DFT results

1. M-phase (P21/c) ZrO2 (001) film with 6 layers of metal ions and vacuum on both sides, 2×1 cell, bare, doped with 2 Al for Zr and 1 O vacancy per 54 Å² cell, dopants in the second cation layer: r2SCAN on r2SCAN+rVV10 geometries (remark: the same calculation in r2SCAN+rVV10 missed its lab check; the doped film is only metastable with the dopants in the middle) E_seg (referenced to the film center, negative if favorable) -0.385 eV per Al